A surface Ga atom (bonded to 3 O, and to W of the adsorbate; 1.8 Å below the adsorbate-free surface's top heavy atom) beside intact adsorbed W(CO)6 on pristine surface of amorphous InGaZnO4 (adsorbate coverage of 0.86 per nm²) was studied in HSE06 ΔSCF on r2SCAN+rVV10 geometries (remark: its lab check passed, but had no case like this; one small patch, and a learned potential made the glass; its calibration, in a metal, may not carry over; a bond of the surface opens), where its Ga 2p3/2 core-electron binding energy (CEBE) from the adsorbate-free substrate's vacuum level on a scale anchored to one measured line equals 1123.12 eV.
Within PBEsol ΔSCF on r2SCAN+rVV10 geometries, a Ga atom (in CH3Ga; bonded to C, and to 2 O of the surface) of the adsorbed product of the step O-H* + O-GaMe2* → (O)2GaMe* + CH4 (earlier: GaMe3 binds at O-H and loses Me as CH4) on amorphous SiO2 with 4.1 OH groups/nm² (adsorbate coverage of 0.69 per nm²) (remark: its lab check passed, but had no case like this; one small patch, and a learned potential made the glass; the surface is metastable, as it has a lower form; its calibration, in a metal, may not carry over; the product may have lower forms) is found to have a Ga 2p3/2 core-electron binding energy (CEBE) from the adsorbate-free substrate's vacuum level on a scale anchored to one measured line of 1124.05 eV.
A surface Ga atom (bonded to 3 As, and to Cl of the adsorbate; 0.5 Å below the adsorbate-free surface's top heavy atom) beside intact adsorbed HfCl4 on bare (110) face of GaAs (adsorbate coverage of 0.74 per nm²) was studied in PBEsol ΔSCF on r2SCAN+rVV10 geometries (remark: its lab check passed, but had no case like this; its calibration, in a metal, may not carry over), where its Ga 2p3/2 core-electron binding energy (CEBE) from the adsorbate-free substrate's vacuum level on a scale anchored to one measured line equals 1121.84 eV.
A surface Ga atom (bonded to 3 O and F; 3.0 Å below the surface's top heavy atom; one of 4 alike) of fluorinated β-Ga2O3(010), with 2.9 terminal F and 8.7 bridging F per nm² was studied in PBEsol ΔSCF on r2SCAN+rVV10 geometries (remark: its lab check passed, but had no case like this; the surface is metastable, as it has a lower form; its calibration, in a metal, may not carry over), where its Ga 2p3/2 binding energy (referenced to the vacuum level, calibrated to one measured line) equals 1124.68 eV.
A surface Ga atom (bonded to 4 N; 2.5 Å below the surface's top heavy atom; one of 6 alike) of GaN(10-10), with one F on each top Ga and one H on each top N was studied in PBEsol ΔSCF on r2SCAN+rVV10 geometries (remark: its lab check passed, but had no case like this; its calibration, in a metal, may not carry over), where its Ga 2p3/2 binding energy (referenced to the vacuum level, calibrated to one measured line) equals 1123.72 eV.